{"compound": "Σ29 (520)[001] symmetric tilt grain boundary in CsCl-type NiAl", "method": "RPBE", "remark": "not checked against measurements", "EGB [J m-2]": 1.102}
{"compound": "gaseous OH", "system": "name: hydroxyl radical", "method": "r2SCAN-D4//ωB97X-D3(BJ)", "remark": "this method's mean absolute error is over its lab check's limit", "adiabatic electron affinity EA_ad [eV]": 1.61}
{"compound": "Si substituting for Co at the coincidence interface of Si-terminated CoSi2(111) with Ta-terminated WC-type TaN(0001)", "system": "interface area per antisite atom 0.86 nm², commensurate at 7:12 surface cells, 10.9° twist, TaN strains -2.2% / -2.2%", "method": "GGA-PBEsol", "remark": "the same calculation in r2SCAN missed its lab check; an idealized interface, with no sites tried inside the TaN; the conductor would break within itself first", "per-antisite change in the ideal work of separation (Rice–Wang), TaN fracture surface, negative if embrittling [eV]": 0.27}
{"compound": "1T-HfTe2", "space_group": "P-3m1", "method": "GGA-PBEsol", "remark": "without dispersion, so weakly bound layers or chains may lie too far apart; the lattice has imaginary phonons at 295 K in one or more functionals", "lattice parameter along the a axis [angstrom]": 3.876, "length of lattice vector c [angstrom]": 6.635, "lab value": "a = 3.949, c = 6.651 Å (octahedral, metal-rich sample)"}